Computed values

Zn3STe2 in Imm2 was studied in Stillinger-Weber (force field), where its V/N equals 25.4 Å^3/atom.

Within DFT-r2SCAN, Cs4Sn2Cl4IBr3 in Amm2 is found to have an average electron effective mass of 0.28 mₑ.

CeCs2I6 in Fm-3m was studied in PET-OMat-S (machine-learned potential), where its V/N equals 50.7 Å^3/atom.

Sn2Y in Cmcm (biaxially strained by +2.4% in the (001) plane) was studied in DFT-r2SCAN, where its V/N equals 27.2 Å^3/atom.